DFT results

With DFT (r2SCAN), we obtain for Ba2PdGa (R3m) a volume per atom of 39 Å³ per atom.
Calculations on Hf2InN (R3m) with PET-OMat-S (machine-learned potential) yield a heat of formation of -1.0 eV atom⁻¹.
As measured, BN (3-coordinated, P63/mmc) at ambient pressure has a refractive index of 1.952 (at 589 nm, mean over crystal directions). As measured, BN (hexagonal, P63/mmc) at ambient pressure has an exciton binding energy of 130 meV, or 0.13 eV. With HSE06+BSE, we obtain for h-boron nitride (at 8 GPa) a ground-state direct-exciton binding energy of 0.571 eV and a 589 nm refractive index with excitonic contributions included of 2.266.
With PET-MAD-S 1.6 (machine-learned potential), we obtain for CdZn2O3 (Cmc21) a lattice thermal conductivity at room temperature, averaged over x, y and z of 10.71 W m⁻¹ K⁻¹ and a direction-averaged lattice contribution to the thermal conductivity at room temperature with every element isotopically pure of 11.27 W m⁻¹ K⁻¹.